Simulation summary

the elementary step BH2F* + * → BH2* + F* on W(110) was studied in harmonic transition-state theory on RPBE//rev-vdW-DF2, where its log10 of the forward rate constant in s⁻¹ at 200 °C equals 6.6, its log10 of the forward rate constant in s⁻¹ at 300 °C equals 7.7, its log10 of the forward rate constant in s⁻¹ at 400 °C equals 8.4, its 300 °C reverse rate constant per site at unit coverages, log10(k/s⁻¹) equals 6.0 and its log10 of the reaction probability per gas-surface collision at 300 °C equals 0.0.
Hf(NEt2)4 adsorbed on hydroxylated anatase TiO2(001), with 4.7 terminal OH per nm² (coverage 0.39 per nm², reacted: HfC16H41N4 (with H from the surface, unbound)) was studied in rev-vdW-DF2//r2SCAN+rVV10 (remark: not checked against measurements; the real surface's reconstruction is left out; other products may be lower), where its E_ads for reactive adsorption from the gas phase (negative if exothermic) equals -1.92 eV.
Within r2SCAN on r2SCAN+rVV10 geometries, a substrate-free HfO2 film 6 cation layers thick, cut parallel to the (010) plane of the monoclinic P21/c crystal (surface peroxide formed by adding 2 O to each face of the 26 Å² cell) (remark: not checked against measurements) is found to have a surface formation energy (mean of both faces, relative to the crystal and free O2 at 0 K) of 1.7 J/m^2, a ΔE vs. bulk m-phase (P21/c) and free O2 at 0 K of 453.1 meV per cation, a surface peroxide formation energy E_f per extra O atom (bare slab reference, O2 reservoir, negative if favorable) of 0.074 eV and an absolute vacuum-level difference between the two surfaces of 0.01 eV.
Within LAK on r2SCAN geometries, an O atom (bonded to 1 In, 1 Ga and 1 Zn; 2.49 Å from the defect) at an O vacancy holding one H (charge -1; as H on metal; the missing O was bonded to 2 In and 1 Ga; nearest metals Ga at 1.5 Å, In at 1.7 Å, In at 2.3 Å, Ga at 3.8 Å and In at 3.9 Å) in amorphous mixed oxide of indium, gallium and zinc in the atomic proportions 2:1:1 (remark: such values missed their lab check; a learned potential made the glass; metals trap two of the electrons, and in HSE06 such forms are almost never as stable as charge +1) is found to have a ¹⁷O QCC (C_Q) of 5.62 MHz.
Within PBEsol + Boltzmann transport, θ-TaN [No. 187] (remark: the same calculation in r2SCAN missed its lab check) is found to have an electron-phonon resistivity at 373 K along [100] of 32.3 micro-ohm cm, a c-axis phonon-limited resistivity at 373 K of 48.2 micro-ohm cm and an orientationally averaged phonon-limited resistivity at 373 K of 36.3 micro-ohm cm.
Within ωB97M-V//ωB97X-D3(BJ), the gas-phase dissociative electron attachment e⁻ + CH2=CF → CF⁻ + CH2 (parent molecule: 1-fluorovinyl radical) (remark: not checked against measurements) is found to have a thermochemical reaction threshold ΔE(0 K) of 4.87 eV.
Within r2SCAN meta-GGA, oxygen in an interstitial position (O_{i}) in Zr [No. 194] (most stable position, O coordination: 6 Zr) is found to have a shortest O-Zr interatomic distance of 2.27 angstrom and a distance from O to the nearest ideal Zr lattice site of 2.27 angstrom.
vacant Mo site in free-standing monolayer 2H-MoSe2 was studied in dielectric-dependent range-separated hybrid r2SCAN (remark: a charge is only barely stable), where its maximum stable charge state equals 1 e and its lowest stable charge state equals -2 e.
A boron substitutional on nitrogen (B_{N}) in hexagonal GaN (charge state +4, B relaxed off-center, resembling an interstitial–vacancy pair) was studied in HSE06 hybrid DFT (remark: from a small supercell, whose images affect the defect strongly), where its interatomic distance between B and the closest of the nitrogen atoms neighboring it or its unrelaxed position equals 1.49 angstrom, its d(B–N) for the 2nd–3rd closest N neighboring B or its starting site equals 1.50 angstrom, its boron–gallium separation (3 closest Ga atoms neighbouring B or its initial position) equals 2.26 angstrom, its B–Ga distance (4th to 5th nearest Ga among the neighbors of B and of its initial site) equals 2.66 angstrom, its distance r(B–Ga) to the 6th nearest Ga (counting atoms neighbouring B or its site before relaxation) equals 4.16 angstrom and its distance r(B–Ga) to the 7th nearest Ga (counting atoms neighbouring B or its site before relaxation) equals 4.86 angstrom.
Within LAK on r2SCAN geometries, a Zn atom (bonded to 5 O at 1.99 to 2.16 Å) in In-Zn-O in the amorphous phase (In:Zn at. ratio 1:3) (defect-free, melt-quenched sample 4) (remark: such values missed their lab check; a learned potential made the glass; the sign means little, as η is near 1) is found to have a ⁶⁷Zn quadrupolar coupling constant C_Q of 15.7 MHz.
Within transition-state theory on r2SCAN+rVV10, the reaction Ge-H* + SiH4 → Ge-SiH3* + H2 on H-terminated Si0.5Ge0.5(100)-(2×1) (one H per dimer atom) (lateral cell area 1.22 nm², under 10 Pa of gas) (remark: not checked against measurements; one random arrangement of the alloy) is found to have a log10(A_des / s⁻¹) for the gaseous product at 250 °C of 12.0 and a 250 °C desorption rate constant of the gaseous product, as log10(k/s⁻¹) of 12.7.
Within scalar-relativistic r2SCAN, an isolated pair of neutral Si and Cs atoms (lowest electronic state found, spin-unrestricted) is found to have a 2M_S at R = 0.6 Å of 3, a 2M_S at R = 0.7 Å of 3, a 2M_S at R = 0.8 Å of 3, a 2M_S at R = 0.9 Å of 3, a 2M_S at R = 1 Å of 3 and a 2M_S at R = 1.1 Å of 3.
Within r2SCAN meta-GGA, the Al vacancy on Al-terminated L12 Al3Sc(210) (ideal bulk truncation, energetically most favorable termination) (remark: not checked against measurements; its lowest form is 2 × Al vacancy plus Al adatom; a lower form of the defect may exist; uses lower magnetic states in which it wasn't relaxed; this ideal face wouldn't be stable in equilibrium) is found to have an E_f^eff at 300 °C (relative to stoichiometric bulk) of 0.01 eV.
A suspended (001)-oriented film, 1.17 nm in thickness, of MoSi2 [No. 139] (9-atomic-layer slab, Si-terminated on both sides, unrelaxed spacing of 1.29 Å to the subsurface Mo layer) was studied in r2SCAN meta-GGA, where its optimized spacing between layers 1 and 2, counted from the top surface equals 1.208 angstrom, its optimized spacing between layers 2 and 3, counted from the top surface equals 1.283 angstrom and its optimized spacing between layers 3 and 4, counted from the top surface equals 1.300 angstrom.
the gas-phase ion-pair formation e⁻ + YCl3(OMe2) → YCl3⁻ + Me2O⁺ + e⁻ was studied in PBE0-D3(BJ)//ωB97X-D3(BJ) (remark: not checked against measurements), where its thermochemical reaction threshold ΔE(0 K) equals 9.42 eV.
Within DD-RSH-CAM, carbon in an interstitial position (C_{i}) in tetragonal TiPbO3 [No. 99] (remark: a lower state may be missing; this method missed its lab check) is found to have a (+4/+3) CTL above the VBM of 2.46 eV, a (+4/+3) CTL below the CBM of 1.42 eV, a (+3/-1) CTL above the VBM of 2.65 eV, a (+3/-1) CTL below the CBM of 1.23 eV, a (-1/-2) CTL above the VBM of 2.85 eV and a (-1/-2) CTL below the CBM of 1.03 eV.